compound, symmetry, case, theory, remark, result
gas-phase reaction SiMe4 + H2S → SiMe3(SH) + CH4, -, -, r2SCAN-D4//PBE0-D3(BJ), not checked against measurements; the barrier from the reactants' complex may be much higher, one-step activation enthalpy at 298 K relative to the separated reactants 197.5 kJ/mol
the reaction Rh(cod)* + O* → Rh(cyclo[CH2CH2CHCHCH2CHCHCH])* + OH* on Rh(111), -, "cod: 1,5-cyclooctadiene", harmonic transition-state theory on optB88-vdW//rev-vdW-DF2, the same calculation in rev-vdW-DF2 missed its lab check on barriers, "log10 of the forward reaction rate per site in s⁻¹ at unit coverages and 200 °C 0.3; log10 of the forward reaction rate per site in s⁻¹ at unit coverages and 300 °C 2.5; log10 of the forward reaction rate per site in s⁻¹ at unit coverages and 400 °C 4.1; log10 of the site-normalized backward rate constant in s⁻¹ at unit coverages, 300 °C 5.8"
planar-constrained hexagonal h-AlN with 41.7% of the cations replaced by Gd, -, "unstressed, disorder represented by a single Al28Gd20N48 quasirandom cell", r2SCAN+rVV10, -, V/N_cation 26.61 Å^3; c/a ratio 1.314
Cu, No. 225, P_Cu at the (111) extrinsic stacking fault, DFT (r2SCAN), -, "Q_Bader(P), site nearest the fault plane -0.57 e; nearest-neighbour distance of P at the site closest to the fault plane 2.527 angstrom; Bader charge on P in the bulk-like region far from the fault -0.57 e; distance between P and its closest neighboring atom, far from the fault 2.53 angstrom; relaxation volume far from the fault 1.3 Å^3"